{"compound": "Sr2InBi5 intermetallic", "space_group": "Cmmm", "system": "[100]–[010] shear strain: +6.75%", "method": "PBEsol", "remark": "doubtful", "electronic DOS in a window of about ±0.2 eV centered on the Fermi energy [states/eV per atom]": 0.665, "energy relative to the unstrained structure [meV/atom]": 11.94}
{"compound": "wolframite-type InVO4", "system": "biaxial ε∥ = +1.6%, (001) plane", "method": "HLE17", "hole effective mass (harmonic mean over directions) [m₀]": 1.512}
{"compound": "AlGaN2", "space_group": "P-3m1", "method": "MN15", "theoretical lowest direct bandgap [eV]": 5.822}
{"compound": "Pb3HgSSe3", "space_group": "Cm", "method": "MACE-MPA-0 (machine-learned potential)", "frequency of the lowest Γ-point optical mode (negative values denote imaginary frequencies) [cm^-1]": 28.39}
{"compound": "Mg5CdS2Se4", "space_group": "P1", "method": "LDA", "me* [m₀]": 0.19}
{"compound": "Pt4CoNiCu8 intermetallic", "space_group": "P2/m", "method": "PBEsol", "V/N [Å³ per atom]": 12.6}
{"compound": "lanthanum molybdenum carbide (La2Mo2C3)", "space_group": "C2/m", "method": "PET-MAD-S 1.6 (machine-learned potential)", "frequency of the lowest Γ-point optical mode (negative values denote imaginary frequencies) [cm^-1]": 87.79}
{"compound": "V2Cr3Ru intermetallic", "space_group": "R-3m", "method": "r2SCAN", "ρ_calc [g/cm³]": 7.720, "mean NN distance [Å]": 2.493, "a-axis lattice constant [Å]": 4.674, "lattice parameter c [Å]": 12.24, "average of the 16 shortest interatomic distances from the V site [Å]": 2.836}
{"compound": "GaAlNSb", "space_group": "Pmn21", "method": "r2SCAN+D3(BJ)", "remark": "doubtful: the cell's symmetry or starting geometry may have kept it from a lower structure", "V/N [Å³ per atom]": 18.7}
{"compound": "silver molybdenum bromide (Ag2MoBr6)", "space_group": "R-3", "method": "LDA", "electronic DOS in a window of about ±0.2 eV centered on the Fermi energy [states/eV per atom]": 0.525, "spin polarisation near the Fermi level [%]": 99.81, "maximum local spin moment [μB]": 1.730}
{"compound": "FeSi4O4", "space_group": "Cmmm", "method": "v2-sregTM", "electronic DOS in a window of about ±0.4 eV centered on the Fermi energy [states/eV per atom]": 0.209, "spin polarisation near the Fermi level [%]": -32.68, "maximum local spin moment [μB]": 2.070}
{"compound": "C4H24Cl2N8NiO8Se4", "space_group": "P-1", "system": "on the lattice of C4H24Cl2N8NiO8S4", "method": "r2SCAN+rVV10", "hole effective mass (harmonic mean over directions) [m₀]": 2.410, "maximum local spin moment [μB]": 1.578}
{"compound": "LaSO", "space_group": "Cmce", "system": "biaxial ε∥ = -3.6%, (010) plane", "method": "PBEsol+D3(BJ)", "remark": "doubtful", "hole effective mass (harmonic mean over directions) [m₀]": 1.057}
{"compound": "CrFe5Zn2 intermetallic", "space_group": "I4/mmm", "method": "PET-OMat-S (machine-learned potential)", "enthalpy of formation [eV atom⁻¹]": 0.06}
{"compound": "C4H5F3O3", "space_group": "P-1", "system": "P = 1.5 GPa", "method": "TPSSh", "theoretical band gap [eV]": 6.20}
{"compound": "BaSr2ZnTe4", "space_group": "P2/m", "method": "HSE06", "theoretical lowest direct bandgap [eV]": 1.221, "hole effective mass (harmonic mean over directions) [m₀]": 0.330}
{"compound": "CrW2CN2", "space_group": "I4/mmm", "method": "HSE06", "V/N [Å³ per atom]": 9.6}
{"compound": "lanthanum nickel oxide (La2NiO4)", "space_group": "I4/mmm", "system": "[100]–[001] shear strain: +3.6%", "method": "vdW-DF-cx", "remark": "not the ground state", "net spin moment [μ_B/atom]": 0.12}
{"compound": "BaMoSbO6", "space_group": "P-31c", "method": "PET-OMat-S (machine-learned potential)", "frequency of the lowest Γ-point optical mode (negative values denote imaginary frequencies) [cm^-1]": 57.88}
{"compound": "CoPt3 intermetallic", "space_group": "P4/nmm", "method": "r2SCAN-L", "remark": "doubtful: it includes the strain energy of another functional's geometry", "enthalpy of formation [eV atom⁻¹]": 0.01}
{"compound": "BaZn2Si2O7", "space_group": "Cmcm", "system": "+4.5% shear strain between [100] and [001]", "method": "PET-OMAD-S (machine-learned potential)", "energy relative to the unstrained structure [meV/atom]": 4.129, "τ [GPa]": 2.087}
{"compound": "VPt7 intermetallic", "space_group": "Fm-3m", "method": "optPBE-vdW", "electronic DOS in a window of about ±0.2 eV centered on the Fermi energy [states/eV per atom]": 1.517, "spin polarisation near the Fermi level [%]": 28.45, "maximum local spin moment [μB]": 1.569}
{"compound": "Hf3Fe intermetallic", "space_group": "Pm-3n", "method": "r2SCAN", "remark": "not the ground state", "ρ_calc [g/cm³]": 12.56, "mean NN distance [Å]": 2.773, "a-axis lattice constant [Å]": 5.387, "average of the 14 shortest interatomic distances from the Hf site [Å]": 3.130}
{"compound": "scandium gallium aluminum nitride (ScGaAl2N4)", "space_group": "Cm", "method": "r2SCAN", "theoretical band gap [eV]": 3.69}